Computed values

Cs5Al4F17 (cesium aluminum fluoride) (No. 123) was studied in DFT (r2SCAN), where its net moment equals 0.00 μB per atom.